* CdPbPo₂ (R3̄m, no. 166): r2SCAN+rVV10 calculated bandgap 0.00 eV